According to PBE, MnNiC2O6 (space group R-3) (remark: doubtful) has a directional harmonic mean hole mass ⟨1/mh*⟩⁻¹ of 3.697 m0.

At the PBE level, cubic rubidium fluorosilicate (space group Fm-3m, #225) (-0.5% uniaxial deformation along [001]) (remark: doubtful) shows a directional harmonic mean hole mass ⟨1/mh*⟩⁻¹ of 8.117 m0.

At the PBE level, In3Al2GaP3As3 (space group Cm, #8) (-2% uniaxial deformation along [001]) shows a directional harmonic mean hole mass ⟨1/mh*⟩⁻¹ of 0.162 m0, an energy relative to the unstrained structure of 2.873 meV/atom and a tension-positive uniaxial stress of -1.878 GPa.

According to LDA, AlGaO3 (space group R-3, #148) ((0001) biaxial strain, ε = -3%) has a directional harmonic mean hole mass ⟨1/mh*⟩⁻¹ of 1.492 m0.

At the PBE+D3(BJ) level, ScSbSe2Te (space group R3m) shows a directional harmonic mean hole mass ⟨1/mh*⟩⁻¹ of 0.776 m0, a shear modulus (VRH average) of 22.32 GPa, a Young's modulus E in the Hill approximation of 55.89 GPa, a c11 of 82.76 GPa and a c12 of 26.87 GPa.

At the LDA level, CsHgSbSe3 (space group Cmc21, #36) ((100) biaxial strain, ε = -1%) shows a directional harmonic mean hole mass ⟨1/mh*⟩⁻¹ of 0.403 m0, an energy relative to the unstrained structure of 0.827 meV/atom and an average in-plane stress (tensile positive) of -0.420 GPa.

At the PBE level, KBBF (KBe2BO3F2) (space group R32) shows a directional harmonic mean hole mass ⟨1/mh*⟩⁻¹ of 2.674 m0.

According to r2SCAN, zirconium titanate (space group Cmmm, #65) ((001) biaxial strain, ε = -1%) has a directional harmonic mean hole mass ⟨1/mh*⟩⁻¹ of 1.927 m0.

According to PBE, PbZn4S5 (space group I-4m2, #119) (remark: doubtful) has a directional harmonic mean hole mass ⟨1/mh*⟩⁻¹ of 0.405 m0.

At the PBEsol level, BaSr3F8 (space group R-3m, #166) ((0001) in-plane biaxial strain of +1%, no out-of-plane cell relaxation) (remark: doubtful) shows a directional harmonic mean hole mass ⟨1/mh*⟩⁻¹ of 2.886 m0.

According to rev-vdW-DF2, Ga4Se3S (space group P3m1, #156) ((0001) in-plane biaxial strain of -4.5%, no out-of-plane cell relaxation) has a directional harmonic mean hole mass ⟨1/mh*⟩⁻¹ of 0.321 m0, an energy relative to the unstrained structure of 41.91 meV/atom and an average in-plane stress (tensile positive) of -6.649 GPa.

At the r2SCAN+D3(BJ) level, GeSiO4 (space group C2) (at 6 GPa) (remark: doubtful) shows a directional harmonic mean hole mass ⟨1/mh*⟩⁻¹ of 3.284 m0.

According to LDA, silicon nitride (space group Fd-3m, #227) (cell parameters taken from Ge3N4) (remark: doubtful) has a directional harmonic mean hole mass ⟨1/mh*⟩⁻¹ of 0.807 m0.

At the PBE level, thortveitite-type scandium disilicate ((001) biaxial strain, ε = +2%) (remark: doubtful) shows a directional harmonic mean hole mass ⟨1/mh*⟩⁻¹ of 2.071 m0.

According to PBE+D3(BJ), Sn2S3Se (space group P3m1, #156) ((0001) biaxial strain, ε = +2%) has a directional harmonic mean hole mass ⟨1/mh*⟩⁻¹ of 0.642 m0, an energy relative to the unstrained structure of 7.608 meV/atom and an average in-plane stress (tensile positive) of 2.565 GPa.

According to PBE+D3(BJ), AuCu7O4 (space group C2/m, #12) has a directional harmonic mean hole mass ⟨1/mh*⟩⁻¹ of 0.545 m0.